LAK on r2SCAN geometries predicts that a Zn atom (bonded to 4 O at 1.89 to 2.09 Å) in InGaZnO4 quenched into the amorphous state at 270 K ps⁻¹ (defect-free, melt-quenched sample 3) (remark: such values missed their lab check; a learned potential made the glass) has a ⁶⁷Zn quadrupolar coupling constant C_Q of 21.6 MHz.

HSE06 on r2SCAN geometries predicts that a Zn atom (bonded to 4 O; 3.61 Å from the defect) at interstitial H (charge -1; as H on metal; nearest metals Zn at 1.7 Å, In at 2.0 Å, Zn at 2.4 Å, Zn at 3.1 Å and Ga at 3.3 Å) in In-Ga-Zn oxide (amorphous, 1:1:4 metal atomic ratio) (remark: such values missed their lab check; a learned potential made the glass; usually not the lowest form at this charge; the sign means little, as η is near 1) has a ⁶⁷Zn quadrupolar coupling constant C_Q of 20.1 MHz.

HSE06 on r2SCAN geometries predicts that a Zn atom (bonded to 4 O and 1 H; to 5 O without the defect; 1.82 Å from the defect) at an O vacancy holding one H (charge +1; as H on metal; the missing O was bonded to 2 In and 2 Zn; nearest metals Zn at 1.8 Å, Zn at 2.3 Å, In at 2.5 Å, In at 2.6 Å and Zn at 2.8 Å) in a-In-Zn-O (cation ratio In:Zn = 1:3) (remark: such values missed their lab check; a learned potential made the glass) has a ⁶⁷Zn quadrupolar coupling constant C_Q of 14.1 MHz.

r²SCAN gives a Zn atom (bonded to 4 O at 1.89 to 2.00 Å) in In-Ga-Zn oxide (amorphous, 1:1:2 metal atomic ratio) (defect-free, melt-quenched sample 3) (remark: such values missed their lab check; a learned potential made the glass; the sign means little, as η is near 1) a ⁶⁷Zn quadrupolar coupling constant C_Q of 14.8 MHz and an EFG tensor asymmetry of 0.95.

HSE06 on r2SCAN geometries predicts that a Zn atom (bonded to 5 O; 3.66 Å from the defect) at an O vacancy holding two H (charge 0; as two H on metals; the missing O was bonded to 1 In, 1 Ga and 1 Zn; nearest metals Zn at 1.9 Å, Ga at 1.9 Å, In at 2.3 Å, Zn at 3.4 Å and Zn at 3.5 Å) in In-Ga-Zn oxide (amorphous, 5:1:6 metal atomic ratio) (remark: such values missed their lab check; a learned potential made the glass) has a ⁶⁷Zn quadrupolar coupling constant C_Q of -25.4 MHz.

LAK on r2SCAN geometries predicts that a Zn atom (bonded to 4 O; to 5 O without the defect; 2.39 Å from the defect) at an O vacancy (charge +2; the missing O was bonded to 2 In and 2 Zn; nearest metals Zn at 2.2 Å, Zn at 2.4 Å, In at 2.5 Å, In at 2.7 Å and Ga at 2.9 Å) in In-Ga-Zn oxide (amorphous, 2:1:1 metal atomic ratio) (remark: such values missed their lab check; a learned potential made the glass; includes a lasting rearrangement of the glass) has a ⁶⁷Zn quadrupolar coupling constant C_Q of 42.7 MHz.